First-principles data

| Compound | Space group | Method | Lightness in the CIE L*a*b* color space | CIELAB red-green coordinate a* | CIE 1976 b* coordinate | CIELAB chroma C* |
|---|---|---|---|---|---|---|
| Pu$_{2}$BrCl$_{4}$ | R-3m, No. 166 | r²SCAN+U | 42 | -2 | -6 | 6 |
| Zr3Ni8Pt | R3m | r2SCAN meta-GGA | 82 | 2 | 6 | 6 |